Relaxed structures from a DFT study of these cases:
- an O vacancy with added H near the interface of Al2O3 on Ga-terminated GaAs(001)
- an O vacancy near the interface of Al2O3 on Ga-terminated GaAs(001)

They can include metastable forms and reference structures, such as a clean host or a free molecule. Learned potentials proposed many of the starting structures, and made any amorphous part.

A periodic cell (Al56As48Ga56H3O94, charge -3), relaxed in r2SCAN:
257
Lattice="11.3358 0 0 0 11.3358 0 -0.0466 0.1965 31.2178" pbc="T T T"
Ga 8.642 8.739 0.12
O 1.75 4.094 0.242
Ga 8.196 2.775 0.281
Ga 5.824 5.521 0.344
Ga 2.571 8.832 0.253
Ga 0.136 11.261 0.325
Ga 5.278 0.494 0.511
Ga 2.87 2.921 1.008
As 9.854 4.311 1.378
As 1.265 7.151 1.478
As 7.087 7.288 1.487
As 4.111 10.07 1.706
As 9.893 10.059 1.734
As 1.357 1.325 1.916
As 6.987 1.471 1.876
As 4.384 4.457 1.965
Ga 8.452 5.717 2.901
Ga 11.2 2.925 2.989
Ga 11.3 8.533 3.046
Ga 5.59 8.581 2.998
Ga 2.707 5.865 3.055
Ga 8.46 0.042 3.206
Ga 5.711 2.969 3.34
Ga 2.786 11.336 3.305
As 1.324 4.336 4.426
As 9.839 7.115 4.426
As 9.848 1.542 4.54
As 4.165 7.225 4.501
As 6.991 9.947 4.513
As 4.201 1.506 4.609
As 7.138 4.428 4.59
As 1.316 9.915 4.59
Ga 11.228 0.051 5.934
Ga 2.708 2.932 5.932
Ga 11.242 5.716 5.882
Ga 5.564 5.765 5.91
Ga 8.416 8.507 5.899
Ga 5.604 0.047 5.978
Ga 8.442 2.912 5.986
Ga 2.745 8.546 5.988
As 1.315 1.472 7.345
As 4.156 4.333 7.34
As 1.3 7.124 7.349
As 9.821 9.947 7.334
As 7.007 1.487 7.376
As 9.855 4.325 7.371
As 6.983 7.142 7.356
As 4.157 9.98 7.374
Ga 8.408 11.362 8.748
Ga 5.535 2.877 8.77
Ga 11.229 2.875 8.773
Ga 2.721 5.725 8.753
Ga 8.394 5.708 8.778
Ga 11.216 8.531 8.781
Ga 5.567 8.558 8.78
Ga 2.725 11.386 8.784
As 9.809 1.433 10.18
As 4.146 1.451 10.209
As 1.311 4.307 10.153
As 6.96 4.29 10.193
As 9.792 7.13 10.212
As 4.114 7.155 10.179
As 1.313 9.95 10.206
As 6.987 9.98 10.177
Ga 8.336 2.799 11.595
Ga 2.684 2.874 11.557
Ga 5.517 5.728 11.581
Ga 11.233 5.702 11.576
Ga 8.348 8.542 11.603
Ga 5.567 11.35 11.618
Ga 11.214 11.359 11.621
Ga 2.714 8.537 11.673
As 9.808 4.24 12.921
As 1.298 1.483 12.998
As 4.076 4.291 12.951
As 6.859 7.205 13.009
As 9.79 9.915 13.027
As 6.935 1.405 13.097
As 1.277 7.075 13.058
As 4.185 9.966 13.071
Ga 8.331 5.691 14.167
Ga 5.405 2.87 14.391
Ga 11.185 2.871 14.409
Ga 2.744 11.425 14.404
Ga 2.731 5.659 14.471
Ga 11.24 8.556 14.477
Ga 8.361 11.244 14.49
Ga 5.439 8.505 14.644
As 6.905 4.371 15.58
As 9.687 6.943 15.713
As 9.816 1.395 15.822
As 1.53 9.876 15.771
As 1.265 4.208 15.906
As 4.038 1.571 15.976
As 3.899 7.127 15.996
As 7.034 9.889 16.094
Ga 8.192 2.848 16.866
Ga 0.229 0.12 16.977
Ga 5.566 5.764 17.066
Ga 5.789 0.375 17.192
Ga 11.233 5.741 17.204
Ga 8.204 7.952 17.33
Ga 2.329 2.699 17.591
H 0.431 7.207 17.699
O 6.95 1.774 17.901
O 6.676 7.063 17.975
H 5.024 4.679 18.128
Ga 2.527 8.475 18.058
O 1.23 1.238 18.213
O 8.708 3.639 18.446
O 11.228 10.349 18.461
O 4.418 8.436 18.712
Al 11.262 8.609 18.729
O 4.856 11.237 18.721
O 9.505 7.976 18.82
O 11.214 4.976 18.908
O 2.776 3.879 19.009
O 2.434 10.159 19.423
Al 7.568 2.443 19.491
Al 5.865 7.635 19.54
Al 1.149 11.331 19.592
Al 10.02 3.835 19.693
Al 4.119 9.806 19.818
Al 4.404 4.068 20.03
Al 5.278 0.829 20.103
O 6.429 3.791 20.098
Al 1.377 4.727 20.075
O 4.987 6.083 20.246
O 1.919 6.591 20.239
O 6.981 0.775 20.339
O 9.144 2.312 20.347
O 0.338 3.157 20.408
O 7.398 6.951 20.411
Al 8.95 7.716 20.53
O 0.03 8.564 20.547
O 6.123 9.328 20.497
O 4.386 2.256 20.67
Al 7.244 5.235 20.801
O 10.944 11.308 20.779
O 9.059 4.922 20.858
Al 3.509 6.704 21.031
O 1.892 0.929 21.072
O 8.8 9.399 21.071
O 3.86 8.46 21.21
Al 7.386 10.521 21.215
O 4.396 11.06 21.233
O 3.144 4.686 21.271
Al 9.782 1.138 21.378
Al 0.632 7.079 21.392
Al 10.476 9.795 21.532
O 0.339 5.316 21.63
Al 0.937 2.238 21.727
Al 3.455 1.193 21.809
O 9.919 7.166 22.04
O 8.604 0.26 22.246
Al 5.073 9.302 22.253
Al 10.019 5.295 22.37
O 6.789 5.245 22.531
O 10.801 1.84 22.664
O 2.182 2.822 22.858
O 3.575 6.565 22.923
O 6.529 10.345 22.871
Al 3.017 4.533 23.033
O 1.1 7.708 22.997
O 6.071 7.898 23.059
O 6.707 2.154 23.262
O 9.061 3.888 23.316
Al 5.424 6.213 23.333
O 10.797 9.715 23.283
O 4.011 0.915 23.476
Al 7.269 3.837 23.507
O 4.662 4.395 23.644
O 3.775 9.452 23.623
Al 7.687 0.374 23.761
Al 10.683 7.66 23.793
Al 2.696 7.96 23.774
Al 9.872 2.493 24.018
O 10.673 5.864 24.004
Al 7.172 8.9 24.096
O 1.522 0.74 24.287
Al 5.369 1.678 24.28
Al 0.406 10.718 24.435
Al 3.109 10.943 24.463
Al 1.576 2.632 24.623
O 2.054 4.512 24.567
O 8.281 10.231 24.593
O 8.8 7.845 24.666
O 8.785 1.433 24.843
O 11.191 3.129 24.968
O 1.783 9.737 24.993
O 5.323 6.321 25.09
O 6.441 0.536 25.203
O 6.857 4.261 25.156
Al 5.046 4.493 25.432
Al 10.91 4.854 25.381
O 2.363 7.239 25.463
O 11.05 8.211 25.542
Al 9.521 9.415 25.498
O 4.731 2.685 25.551
O 6.141 8.998 25.634
O 10.644 10.816 25.799
Al 2.277 5.521 26.021
O 4.006 11.433 25.952
Al 1.359 8.515 26.213
O 9.422 5.171 26.303
Al 5.881 7.375 26.346
Al 7.821 1.185 26.415
O 2.066 2.356 26.376
Al 5.675 10.569 26.383
Al 8.989 7.131 26.483
Al 3.734 1.767 26.618
Al 7.642 4.609 26.721
O 3.777 4.908 26.654
O 0.652 5.29 26.726
O 7.368 6.546 26.815
O 7.938 2.819 27.028
O 8.896 8.941 27.076
Al 10.572 11.139 27.529
O 6.719 0.198 27.6
O 4.639 7.275 27.589
O 2.115 9.06 27.735
O 9.119 0.745 27.768
Al 0.888 2.343 27.767
O 6.066 4.568 27.78
O 4.851 9.879 27.857
O 0.733 0.598 28.003
O 10.696 3.202 27.964
O 9.989 6.96 27.96
Al 10.441 5.219 28.071
O 4.368 1.708 28.236
Al 4.528 5.579 28.273
Al 9.038 2.688 28.414
Al 3.762 8.575 28.39
O 11.036 9.737 28.465
O 8.635 4.56 28.7
Al 9.674 8.597 28.741
Al 4.824 11.341 28.802
Al 1.437 10.38 28.919
O 1.884 2.88 29.109
O 3.043 5.432 29.11
Al 7.702 11.509 29.218
Al 6.965 4.883 29.286
O 3.024 11.329 29.296
O 0.128 5.368 29.543
Al 3.146 1.758 29.553
O 5.694 6.049 29.733
O 8.451 9.915 29.661
Al 1.732 4.614 29.797
O 8.301 1.888 29.856
O 3.51 8.525 30.061
O 6.025 11.484 30.083
H 10.796 0.962 30.388
O 9.775 7.789 30.412
O 1.173 10.147 30.69
O 6.92 4.232 30.908
O 3.964 2.007 31.06
Ga 10.835 6.304 31.099

A periodic cell (Al56As48Ga56H3O94, charge -2, net moment 1 μB), relaxed in r2SCAN:
257
Lattice="11.3358 0 0 0 11.3358 0 -0.0466 0.1965 31.2178" pbc="T T T"
Ga 8.645 8.718 0.136
Ga 2.565 8.821 0.246
Ga 8.176 2.759 0.276
O 1.735 4.088 0.252
Ga 5.805 5.508 0.336
Ga 0.126 11.252 0.321
Ga 5.267 0.479 0.507
Ga 2.856 2.908 1.004
As 9.831 4.298 1.378
As 1.254 7.145 1.477
As 7.068 7.273 1.484
As 4.099 10.056 1.705
As 9.884 10.052 1.737
As 1.337 1.32 1.915
As 6.97 1.461 1.879
As 4.37 4.445 1.961
Ga 8.446 5.719 2.903
Ga 11.195 2.931 2.989
Ga 2.692 5.847 3.049
Ga 11.287 8.524 3.048
Ga 5.587 8.581 2.999
Ga 8.444 0.034 3.205
Ga 5.695 2.96 3.337
Ga 2.773 11.331 3.298
As 1.312 4.33 4.433
As 9.83 7.109 4.432
As 9.836 1.54 4.527
As 4.153 7.216 4.484
As 6.981 9.94 4.52
As 4.188 1.497 4.608
As 7.126 4.423 4.577
As 1.306 9.911 4.584
Ga 11.229 0.061 5.926
Ga 2.706 2.927 5.935
Ga 11.239 5.718 5.888
Ga 5.566 5.772 5.904
Ga 8.414 8.507 5.905
Ga 5.598 0.048 5.978
Ga 8.444 2.921 5.979
Ga 2.748 8.55 5.979
As 4.157 4.336 7.327
As 1.304 7.129 7.341
As 9.82 9.956 7.323
As 1.31 1.472 7.351
As 7.006 1.493 7.362
As 9.852 4.325 7.372
As 6.98 7.142 7.361
As 4.154 9.98 7.374
Ga 2.729 5.733 8.745
Ga 8.412 11.375 8.741
Ga 5.545 2.889 8.761
Ga 11.23 2.88 8.779
Ga 8.396 5.712 8.781
Ga 11.227 8.547 8.77
Ga 5.566 8.563 8.784
Ga 2.728 11.389 8.787
As 1.319 4.315 10.142
As 9.808 1.438 10.182
As 4.153 1.462 10.193
As 6.964 4.293 10.195
As 9.8 7.142 10.192
As 4.115 7.158 10.18
As 1.314 9.956 10.209
As 6.993 9.99 10.164
Ga 2.696 2.887 11.549
Ga 8.35 2.814 11.604
Ga 5.526 5.739 11.584
Ga 11.249 5.722 11.563
Ga 8.363 8.559 11.591
Ga 5.579 11.367 11.606
Ga 11.223 11.373 11.627
Ga 2.724 8.548 11.677
As 4.086 4.3 12.948
As 9.826 4.261 12.909
As 1.311 1.5 12.991
As 6.877 7.219 12.993
As 9.799 9.925 13.025
As 6.943 1.415 13.095
As 1.284 7.085 13.058
As 4.197 9.986 13.056
Ga 8.349 5.708 14.157
Ga 2.755 0.103 14.399
Ga 5.423 2.891 14.397
Ga 11.206 2.896 14.404
Ga 2.755 5.68 14.473
Ga 11.252 8.571 14.482
Ga 8.382 11.266 14.492
Ga 5.457 8.525 14.626
As 6.927 4.391 15.571
As 9.7 6.955 15.712
As 9.837 1.42 15.814
As 1.546 9.888 15.767
As 1.282 4.229 15.905
As 4.054 1.579 15.969
As 3.92 7.159 15.98
As 7.042 9.906 16.081
Ga 8.207 2.865 16.863
Ga 0.249 0.137 16.97
Ga 5.583 5.793 17.049
Ga 5.803 0.387 17.199
Ga 11.247 5.759 17.215
Ga 8.215 7.974 17.32
Ga 2.35 2.712 17.583
H 0.434 7.227 17.714
O 6.97 1.781 17.888
O 6.688 7.096 17.962
H 5.043 4.711 18.097
Ga 2.532 8.5 18.074
O 1.259 1.249 18.199
O 8.716 3.652 18.445
O 11.24 10.367 18.453
O 4.422 8.443 18.709
Al 11.253 8.628 18.73
O 4.864 11.252 18.723
O 9.495 8.002 18.812
O 11.224 4.979 18.907
O 2.799 3.883 18.998
O 2.445 10.162 19.415
Al 7.575 2.445 19.486
Al 5.868 7.638 19.538
Al 1.16 11.34 19.59
Al 10.03 3.836 19.693
Al 4.135 9.813 19.822
Al 4.408 4.073 20.043
Al 5.28 0.84 20.113
O 6.429 3.793 20.087
Al 1.388 4.729 20.083
O 4.978 6.079 20.239
O 1.915 6.599 20.238
O 6.984 0.782 20.335
O 9.153 2.309 20.335
O 0.35 3.158 20.401
O 7.399 6.946 20.403
Al 8.947 7.722 20.53
O 0.023 8.566 20.544
O 6.124 9.333 20.491
O 4.388 2.265 20.683
Al 7.251 5.231 20.8
O 10.947 11.308 20.778
O 9.063 4.917 20.859
Al 3.506 6.712 21.029
O 1.895 0.932 21.066
O 8.798 9.401 21.075
O 3.866 8.464 21.206
Al 7.385 10.525 21.216
O 4.397 11.066 21.235
O 3.126 4.683 21.266
Al 9.782 1.137 21.376
Al 0.625 7.079 21.393
Al 10.475 9.798 21.538
O 0.34 5.315 21.632
Al 0.937 2.237 21.726
Al 3.453 1.198 21.818
O 9.918 7.163 22.038
O 8.604 0.262 22.248
Al 5.072 9.301 22.26
Al 10.019 5.292 22.374
O 6.786 5.239 22.527
O 10.799 1.845 22.661
O 2.183 2.814 22.859
O 3.572 6.564 22.918
O 6.528 10.343 22.872
Al 3.008 4.53 23.031
O 1.096 7.706 22.998
O 6.071 7.894 23.057
O 6.705 2.145 23.265
O 9.057 3.884 23.319
Al 5.42 6.21 23.33
O 10.794 9.712 23.288
O 4.008 0.907 23.481
Al 7.265 3.83 23.506
O 4.655 4.393 23.635
O 3.771 9.446 23.626
Al 7.688 0.369 23.765
Al 10.681 7.656 23.797
Al 2.691 7.955 23.776
Al 9.869 2.488 24.019
O 10.668 5.86 24.009
Al 7.173 8.892 24.099
O 1.517 0.735 24.291
Al 5.367 1.669 24.283
Al 0.401 10.712 24.443
Al 3.104 10.937 24.466
Al 1.571 2.625 24.625
O 2.048 4.505 24.568
O 8.279 10.225 24.597
O 8.795 7.838 24.674
O 8.783 1.427 24.85
O 11.187 3.124 24.973
O 1.779 9.73 24.997
O 5.317 6.314 25.087
O 6.44 0.529 25.211
O 6.848 4.25 25.155
Al 5.035 4.487 25.423
Al 10.904 4.848 25.387
O 4.722 2.68 25.548
O 2.358 7.231 25.464
O 11.046 8.204 25.549
Al 9.516 9.406 25.506
O 6.138 8.989 25.634
O 10.64 10.807 25.81
Al 2.271 5.513 26.022
O 4.003 11.426 25.956
Al 1.357 8.507 26.214
O 9.416 5.161 26.313
Al 5.874 7.366 26.346
Al 7.814 1.178 26.421
O 2.06 2.349 26.382
Al 5.668 10.557 26.381
Al 8.983 7.122 26.489
Al 3.73 1.762 26.619
Al 7.632 4.6 26.717
O 3.772 4.901 26.655
O 0.648 5.281 26.734
O 7.361 6.535 26.818
O 7.936 2.811 27.038
O 8.893 8.933 27.087
Al 10.564 11.126 27.539
O 6.703 0.189 27.612
O 4.631 7.263 27.59
O 2.107 9.051 27.74
O 9.104 0.724 27.784
Al 0.883 2.332 27.771
O 6.065 4.558 27.787
O 4.848 9.866 27.858
O 0.725 0.587 28.011
O 10.692 3.191 27.977
O 9.979 6.948 27.972
Al 10.434 5.207 28.08
O 4.366 1.705 28.237
Al 4.525 5.567 28.271
Al 9.033 2.681 28.424
Al 3.757 8.565 28.391
O 11.027 9.728 28.484
O 8.639 4.548 28.723
Al 9.671 8.581 28.75
Al 4.834 11.337 28.789
Al 1.435 10.374 28.918
O 1.875 2.864 29.12
O 3.051 5.405 29.128
Al 7.701 11.491 29.221
Al 6.964 4.878 29.288
O 3.028 11.316 29.294
Al 3.143 1.743 29.55
O 0.122 5.364 29.559
O 5.697 6.05 29.733
O 8.439 9.887 29.684
Al 1.728 4.6 29.802
O 8.296 1.874 29.867
O 3.505 8.502 30.063
O 6.02 11.472 30.089
H 10.778 0.95 30.391
O 9.775 7.764 30.432
O 1.173 10.145 30.695
O 6.905 4.222 30.911
O 3.949 1.989 31.067
Ga 10.838 6.285 31.114

A periodic cell (Al56As48Ga56H3O94, charge -1), relaxed in r2SCAN:
257
Lattice="11.3358 0 0 0 11.3358 0 -0.0466 0.1965 31.2178" pbc="T T T"
Ga 8.656 8.697 0.159
Ga 2.568 8.82 0.234
Ga 8.156 2.747 0.266
O 1.72 4.089 0.263
Ga 5.786 5.502 0.321
Ga 0.12 11.252 0.308
Ga 5.264 0.469 0.501
Ga 2.85 2.903 0.996
As 9.806 4.292 1.377
As 1.251 7.153 1.471
As 7.052 7.264 1.479
As 4.093 10.05 1.703
As 9.883 10.057 1.734
As 1.319 1.328 1.909
As 6.958 1.46 1.879
As 4.36 4.443 1.953
Ga 8.442 5.733 2.911
Ga 11.202 2.957 2.989
Ga 2.679 5.837 3.037
Ga 11.277 8.527 3.049
Ga 5.594 8.595 3.002
Ga 8.435 0.034 3.199
Ga 5.683 2.96 3.331
Ga 2.764 11.338 3.29
As 1.308 4.338 4.44
As 9.827 7.114 4.433
As 9.829 1.553 4.503
As 4.145 7.218 4.458
As 6.98 9.946 4.524
As 4.18 1.498 4.602
As 7.117 4.427 4.561
As 1.301 9.916 4.574
Ga 11.235 0.084 5.913
Ga 2.711 2.931 5.934
Ga 11.239 5.732 5.894
Ga 5.568 5.787 5.894
Ga 8.417 8.517 5.907
Ga 5.595 0.06 5.976
Ga 8.449 2.938 5.969
Ga 2.756 8.564 5.967
As 1.312 1.485 7.347
As 7.01 1.508 7.344
As 4.161 4.349 7.31
As 1.314 7.143 7.328
As 9.823 9.977 7.305
As 9.854 4.335 7.368
As 6.98 7.154 7.355
As 4.157 9.989 7.368
Ga 8.419 0.06 8.735
Ga 2.74 5.75 8.74
Ga 2.731 0.064 8.784
Ga 5.559 2.912 8.751
Ga 11.232 2.892 8.781
Ga 8.397 5.723 8.776
Ga 5.567 8.574 8.784
Ga 11.244 8.577 8.756
As 1.329 4.329 10.128
As 7 10.006 10.146
As 4.161 1.481 10.168
As 9.812 1.451 10.18
As 6.971 4.307 10.192
As 4.121 7.169 10.177
As 9.811 7.163 10.16
As 1.32 9.973 10.207
Ga 2.709 2.904 11.54
Ga 11.262 5.747 11.548
Ga 8.361 2.832 11.607
Ga 5.537 5.755 11.586
Ga 8.38 8.579 11.577
Ga 5.59 11.389 11.593
Ga 11.232 11.391 11.631
Ga 2.733 8.564 11.678
As 4.097 4.313 12.943
As 9.842 4.283 12.894
As 1.325 1.52 12.982
As 1.292 7.101 13.05
As 6.898 7.237 12.976
As 9.81 9.939 13.02
As 4.207 10.008 13.039
As 6.952 1.431 13.088
Ga 8.366 5.726 14.151
Ga 2.764 0.118 14.395
Ga 5.435 2.908 14.399
Ga 11.224 2.922 14.399
Ga 2.769 5.699 14.469
Ga 11.263 8.586 14.484
Ga 8.396 11.285 14.491
Ga 5.476 8.548 14.606
As 6.944 4.408 15.561
As 9.711 6.969 15.711
As 9.852 1.441 15.803
As 1.558 9.901 15.762
As 1.297 4.251 15.905
As 4.065 1.589 15.963
As 3.939 7.189 15.956
As 7.051 9.922 16.069
Ga 8.214 2.877 16.862
Ga 0.26 0.147 16.967
Ga 5.593 5.815 17.032
Ga 5.809 0.394 17.202
Ga 11.251 5.769 17.226
Ga 8.218 7.987 17.316
Ga 2.36 2.719 17.581
H 0.431 7.242 17.733
O 6.98 1.783 17.879
O 6.692 7.116 17.954
H 5.045 4.739 18.068
Ga 2.537 8.506 18.078
O 1.273 1.253 18.194
O 8.719 3.656 18.445
O 11.246 10.375 18.447
O 4.421 8.44 18.709
Al 11.239 8.638 18.737
O 4.866 11.258 18.721
O 9.484 8.016 18.812
O 11.228 4.977 18.907
O 2.814 3.882 18.993
O 2.447 10.157 19.412
Al 7.577 2.442 19.483
Al 5.867 7.634 19.538
Al 1.165 11.341 19.59
Al 10.033 3.833 19.694
Al 4.141 9.811 19.825
Al 5.278 0.841 20.119
O 6.425 3.79 20.079
Al 4.407 4.07 20.055
Al 1.393 4.727 20.09
O 4.969 6.07 20.239
O 1.909 6.601 20.239
O 6.984 0.781 20.333
O 9.156 2.303 20.329
O 0.354 3.156 20.4
O 7.395 6.937 20.4
Al 8.941 7.72 20.534
O 0.014 8.563 20.546
O 6.121 9.33 20.489
O 4.387 2.264 20.695
Al 7.253 5.222 20.799
O 10.946 11.302 20.781
O 9.063 4.909 20.863
Al 3.5 6.713 21.028
O 1.895 0.928 21.065
O 8.792 9.397 21.083
O 3.865 8.463 21.207
Al 7.382 10.523 21.218
O 4.396 11.065 21.236
O 3.109 4.676 21.265
Al 9.78 1.133 21.376
Al 0.618 7.075 21.396
Al 10.469 9.796 21.547
O 0.337 5.31 21.638
Al 0.934 2.233 21.727
Al 3.45 1.194 21.823
O 9.913 7.157 22.043
O 8.603 0.259 22.251
Al 5.069 9.295 22.266
Al 10.016 5.284 22.379
O 6.781 5.227 22.525
O 10.796 1.843 22.662
O 2.179 2.804 22.864
O 3.566 6.558 22.916
O 6.526 10.337 22.876
Al 2.996 4.523 23.031
O 1.09 7.7 23.002
O 6.068 7.886 23.057
O 6.702 2.132 23.269
O 9.052 3.876 23.324
Al 5.415 6.201 23.326
O 10.786 9.703 23.298
O 4.002 0.895 23.487
Al 7.261 3.818 23.503
O 4.645 4.384 23.63
O 3.767 9.437 23.631
Al 7.686 0.361 23.77
Al 10.678 7.647 23.803
Al 2.687 7.946 23.778
Al 9.865 2.479 24.024
O 10.662 5.851 24.019
Al 7.171 8.883 24.1
O 1.51 0.726 24.299
Al 5.363 1.657 24.284
Al 0.394 10.704 24.452
Al 3.098 10.927 24.47
Al 1.564 2.615 24.63
O 2.04 4.496 24.573
O 8.274 10.216 24.605
O 8.789 7.829 24.686
O 8.78 1.418 24.859
O 11.18 3.113 24.983
O 1.773 9.722 25.003
O 5.313 6.302 25.085
O 6.436 0.521 25.221
O 6.839 4.235 25.154
Al 5.024 4.477 25.414
Al 10.9 4.839 25.395
O 4.714 2.671 25.545
O 2.355 7.22 25.467
Al 9.51 9.395 25.514
O 11.039 8.19 25.561
O 6.135 8.976 25.635
O 10.636 10.794 25.822
Al 2.265 5.503 26.024
O 3.998 11.415 25.962
Al 1.353 8.496 26.215
O 9.413 5.149 26.329
Al 5.868 7.353 26.345
Al 7.807 1.169 26.426
O 2.055 2.339 26.39
Al 5.661 10.543 26.376
Al 8.979 7.112 26.499
Al 3.726 1.754 26.618
Al 7.623 4.587 26.709
O 3.768 4.889 26.658
O 0.644 5.27 26.749
O 7.355 6.522 26.823
O 7.937 2.801 27.049
O 8.893 8.924 27.103
Al 10.556 11.107 27.55
O 6.69 0.177 27.624
O 4.624 7.249 27.59
O 2.1 9.039 27.746
O 9.091 0.699 27.805
Al 0.88 2.318 27.776
O 6.067 4.544 27.795
O 4.847 9.851 27.858
O 0.718 0.573 28.019
O 10.691 3.179 27.995
O 9.966 6.933 27.994
Al 10.427 5.194 28.093
O 4.367 1.701 28.238
Al 4.525 5.552 28.267
Al 9.031 2.672 28.436
Al 3.755 8.555 28.389
O 11.02 9.718 28.511
O 8.648 4.532 28.755
Al 9.671 8.562 28.765
Al 4.849 11.332 28.775
Al 1.437 10.367 28.915
O 1.869 2.847 29.134
O 3.068 5.374 29.151
Al 7.704 11.467 29.224
Al 6.968 4.875 29.288
O 3.036 11.302 29.292
Al 3.145 1.728 29.546
O 0.119 5.362 29.582
O 5.707 6.057 29.728
O 8.431 9.851 29.712
Al 1.727 4.584 29.807
O 8.295 1.858 29.879
O 3.506 8.479 30.064
O 6.02 11.458 30.096
H 10.766 0.949 30.385
O 9.785 7.731 30.467
O 1.178 10.15 30.699
O 6.892 4.219 30.915
O 3.939 1.972 31.073
Ga 10.858 6.263 31.139
